* As4GeZn2 (Pnma, no. 62): r²SCAN shifted to the HSE06 gap refractive index na at 589 nm 4.49, refractive index n along [010] at λ = 589 nm 3.89, RI at 589 nm (along c) 4.35
* B4La5N9 (Pbcm, no. 57): r²SCAN shifted to the HSE06 gap refractive index na at 589 nm 2.67, refractive index n along [010] at λ = 589 nm 2.68, RI at 589 nm (along c) 2.60
* AtH4P (P4/nmm, no. 129): r²SCAN shifted to the HSE06 gap+SOC refractive index for 589 nm light polarised normal to the c axis 2.35, RI at 589 nm (along c) 2.40
* Ag2F3 (C2/c, no. 15): r²SCAN shifted to the HSE06 gap refractive index n along [010] at λ = 589 nm 2.33, principal refractive index at 589 nm (axis inclined 23° to c) 2.56, principal refractive index at 589 nm (56° from a) 3.26
* Cs4RbKSb2 (P-6m2): r²SCAN+rVV10 shifted to the HSE06 gap refractive index for 589 nm light polarised normal to the c axis 2.21, RI at 589 nm (along c) 2.89
* FeO6PbTe2 (C2/c, no. 15): r²SCAN+U+rVV10 shifted to the HSE06 gap principal refractive index at 589 nm (34° from a) 2.15, refractive index n along [010] at λ = 589 nm 2.22, principal refractive index at 589 nm (axis inclined 42° to c) 2.24
* CdCl6RbV (C2, no. 5): r²SCAN+U+rVV10 shifted to the HSE06 gap principal refractive index at 589 nm (axis inclined 11° to c) 1.73, principal refractive index at 589 nm (12° from a) 1.75, refractive index n along [010] at λ = 589 nm 1.76
* RaMg2(AsO4)2 (R-3): r²SCAN shifted to the HSE06 gap refractive index for 589 nm light polarised normal to the c axis 1.74, RI at 589 nm (along c) 1.73
* LiNa3Se8U3 (R-3m, no. 166): r²SCAN+rVV10 shifted to the HSE06 gap refractive index for 589 nm light polarised normal to the c axis 3.51, RI at 589 nm (along c) 2.30
* cobalt thiogallate (I-42m, no. 121): r²SCAN shifted to the HSE06 gap refractive index for 589 nm light polarised normal to the c axis 2.39, RI at 589 nm (along c) 2.50
* chromium niobate (P2/c, no. 13): r²SCAN+U shifted to the HSE06 gap refractive index n along [010] at λ = 589 nm 2.32, principal refractive index at 589 nm (13° from a) 2.41, principal refractive index at 589 nm (axis inclined 14° to c) 2.44
* NpPa2Rb2Se6 (C2/m, no. 12): r²SCAN+rVV10 shifted to the HSE06 gap principal refractive index at 589 nm (axis inclined 28° to c) 2.25, principal refractive index at 589 nm (12° from a) 2.55, refractive index n along [010] at λ = 589 nm 2.76
* Li2CeCoF8 (Cmmm): r²SCAN+U shifted to the HSE06 gap refractive index na at 589 nm 1.54, refractive index n along [010] at λ = 589 nm 1.64, RI at 589 nm (along c) 1.89
* Rb3VO3S (R3c): r²SCAN+rVV10 shifted to the HSE06 gap refractive index for 589 nm light polarised normal to the c axis 1.81, RI at 589 nm (along c) 1.89
* K2O12SrV4 (P4/nbm, no. 125): r²SCAN shifted to the HSE06 gap refractive index for 589 nm light polarised normal to the c axis 1.88, RI at 589 nm (along c) 1.95
* K3Cd2PdF9 (P-3m1): r²SCAN shifted to the HSE06 gap refractive index for 589 nm light polarised normal to the c axis 1.54, RI at 589 nm (along c) 1.52